When NbMo4SiB2 (I4/mcm, #140) is calculated with DFT (r2SCAN), the magnetization M is 0.00 μB/atom.